DFT results

Y₂Mn₂CoRuGe₄ [C222] by r²SCAN+rVV10 -> heat of formation -0.66 eV per atom
Cd2HgZnTe4 [P-4m2] by DFT-LDA -> mean atomic volume 31.6 Å3/atom
BaIrRhO$_{6}$ [No. 149], [0001] axis strained uniaxially by +0.5% by HISS+SOC (remark: doubtful) -> theoretical bandgap energy 0.35 eV
ZrGa$_{2}$ [No. 191] by HISS -> lowest optical-branch frequency at the BZ center (negative for an imaginary mode) 29.44 cm-1
ZnAl$_{2}$SnAs$_{4}$ [No. 121] by r2SCAN meta-GGA (remark: doubtful) -> electron band mass 0.10 m0
BAsO$_{4}$ [No. 216] by HSE06 hybrid DFT -> theoretical bandgap energy 6.09 eV
AlSiP [No. 156] by HSE06 hybrid DFT -> theoretical direct gap E$_{g}$,dir 2.699 eV
PdCuZn$_{2}$ [No. 59] by r2SCAN meta-GGA -> λ$_{ep}$ 0.313, electron mean free path (EMFP) at 300 K 15.31 nm
SnSi$_{2}$Ge$_{3}$ [No. 8], (001)-plane biaxial strain: -1% by GFN1-xTB (tight binding) (remark: without LO-TO splitting) -> highest phonon wavenumber at q = 0 (without LO–TO splitting) 418 cm-1
TaNiCu$_{4}$ [No. 216], keeping the TaPtCu$_{4}$ lattice by HISS (remark: without LO-TO splitting) -> highest phonon wavenumber at q = 0 (without LO–TO splitting) 382 cm-1
HgTlCl [P4/nmm] by HSE06 hybrid DFT -> theoretical bandgap energy 0.00 eV
wurtzite InSb [P63mc], -4.5% biaxial strain in the (0001) plane, other dimensions held by PET-OMAD-S (machine-learned potential) -> lowest optical-branch frequency at the BZ center (negative for an imaginary mode) 25.71 cm-1
SrCu$_{2}$In$_{5}$ [No. 12] by r2SCAN meta-GGA -> mean atomic volume 22.9 Å3/atom
Ta$_{4}$V$_{2}$N$_{3}$ [No. 12] by PET-OMat-S (machine-learned potential) -> v$_{t}$ (polycrystal) 2.900 km/s, θ$_{D}$^el 415.6 K
Ag$_{2}$ZnGeTe$_{4}$ [No. 121] by DFT (PBEsol) -> average DOS within approximately ±0.2 eV of the Fermi level 0.133 states/eV per atom, Voigt–Reuss–Hill shear modulus 15.52 GPa, VRH-averaged elastic modulus E 42.11 GPa, elastic modulus C$_{11}$ 60.71 GPa, elastic modulus C$_{12}$ 40.88 GPa, elastic modulus C$_{13}$ 43.22 GPa
HfNbN$_{2}$ [No. 187], (1+1) SL by r2SCAN meta-GGA -> mass per unit volume 11.19 g/cm³, mean distance to the closest neighbouring atom 2.226 Å, a 3.039 Å, unit-cell edge length c 5.555 Å, average nearest-neighbor distance around Nb (CN = 6) 2.215 Å, average nearest-neighbor distance around Hf (CN = 6) 2.261 Å
CuAg$_{2}$C$_{3}$N$_{3}$S$_{3}$ [No. 8] by r²SCAN-L -> mixing energy relative to CuCNS and AgCNS in the R3m structure 2.777 meV/atom
InGa2P2As [I-4m2], at 1 GPa by r2SCAN meta-GGA -> a 3.985 Å, unit-cell edge length c 17.03 Å, mass per unit volume 4.804 g/cm³, mean distance to the closest neighbouring atom 2.413 Å, shortest In–X distance (X in the first shell) 2.522 Å, distance from In to its farthest first-shell neighbor 2.522 Å
ScRhZnCd3 [R3m] by mBEEF -> mean atomic volume 18.1 Å3/atom
TiRe$_{3}$S$_{6}$Te$_{2}$ [No. 156] by r²SCAN+D3(BJ) (remark: without LO-TO splitting) -> highest phonon wavenumber at q = 0 (without LO–TO splitting) 424 cm-1
Na$_{2}$Ga$_{2}$SeTe$_{3}$ [No. 5] by HSE06 hybrid DFT -> theoretical bandgap energy 2.41 eV
HfZr2Al [P4/mmm] by vdW-DF-cx -> average DOS within approximately ±0.2 eV of the Fermi level 0.749 states/eV per atom
SrNbF7 [P21/m] by r²SCAN+D3(BJ)-ATM -> average high-frequency dielectric constant 2.490, directionally averaged long-wavelength refractive index 1.578
BaNiSe$_{3}$ [No. 194] by LAK (remark: doubtful: it includes the strain energy of another functional's geometry) -> heat of formation -0.94 eV per atom
WHfMo2S8 [P-6m2] by GFN1-xTB (tight binding) (remark: doubtful: it relaxed to a cell whose proportions differ from the given one's by over 8%; without LO-TO splitting) -> highest phonon wavenumber at q = 0 (without LO–TO splitting) 417 cm-1
YPdAs [No. 216] by DFT-LDA -> lowest optical-branch frequency at the BZ center (negative for an imaginary mode) 163.2 cm-1
Rh4TiAl5 [P4/mmm] by DFT (PBEsol) (remark: without LO-TO splitting) -> highest phonon wavenumber at q = 0 (without LO–TO splitting) 409 cm-1
HfGaAl [No. 129] by DFT (PBEsol) -> bulk modulus B$_{0}$ 119 GPa
Ba$_{3}$Pt$_{3}$Al$_{2}$ZnIn$_{3}$ [No. 8] by HSE06 hybrid DFT -> theoretical bandgap energy 0.00 eV
Y2Ni2GeSi [P-6m2], on the lattice of La2Ni2GeSi by DFT (PBEsol) -> lowest optical-branch frequency at the BZ center (negative for an imaginary mode) 68.46 cm-1
In$_{2}$GaAl$_{2}$Sb$_{5}$ [No. 160] by GAM -> mean atomic volume 33.9 Å3/atom
BeGaAlSe$_{4}$ [No. 82] by r2SCAN meta-GGA -> a 5.426 Å, unit-cell edge length c 10.70 Å, mass per unit volume 4.445 g/cm³, mean distance to the closest neighbouring atom 2.298 Å